{"compound": "fluorinated anatase TiO₂(101), with 5.2 terminal F and 5.2 bridging F per nm²", "system": "surface Ti atom (bonded to 2 F and 4 O, and to O of the adsorbate; 1.5 Å below the adsorbate-free surface's top heavy atom) beside intact adsorbed acetic acid, θ = 0.86 nm⁻²", "method": "PBEsol ΔSCF on r²SCAN+rVV10 geometries", "remark": "its lab check passed, but had no case like this; less sure for a transition metal in a compound", "core-level Ti 2p3/2 binding-energy shift (relative to the substrate's own line) [eV]": 0.76}